Computed values

compound & space group & case & theory & remark & result \\
\hline
rock-salt RbH (110) surface & #225 & 12.6 Å thin film & LDA (VWN) & doubtful: it includes the strain energy of another functional's geometry & surface energy per unit area 0.3 J m⁻² \\
cubic Mg$_3$ZnO$_4$ & #221 & Ag-for-Zn substitution, substitution level 1/4 & r2SCAN & doubtful: the moment doesn't fit the electron count, so bands are partly filled on this k-mesh & calculated largest spacing between adjacent energy levels near the Fermi level 1.868 eV; calculated electronic gap between occupied and empty levels 0.000 eV \\
trigonal TiTaAlC & #164 & Zn-for-Al substitution, substitution level 1/8 & PBE & - & cell parameter a 3.082 Å; lattice parameter c 13.86 Å; average distance from the dopant site to its 12 nearest neighbors 2.980 Å; volumetric strain based on volume per atom 0.108 % \\
ε-ZrH$_2$ & #139 & neutral interstitial H, supercell size: 24 atoms & PBEsol & - & D(E) averaged from about 0.4 eV below to about 0.4 eV above E$_F$ 0.236 states/eV per atom \\